Crystal & Space group & System & Method & Remark & Result \\
\hline
Al2Ca2O5 & Fmmm & zinc incorporated on the aluminum sublattice (4-fold site), site fraction 1/8 & r2SCAN+D3(BJ) & doubtful: the moment doesn't fit the electron count, so bands are partly filled on this k-mesh & theoretical widest gap near the Fermi level 4.218 eV; theoretical gap between filled and empty levels 0.000 eV \\
davemaoite (CaSiO3) & Pm-3m & titanium incorporated on the calcium sublattice, site fraction 1/8 & DFT-HSE06 & doubtful & theoretical widest gap near the Fermi level 3.014 eV \\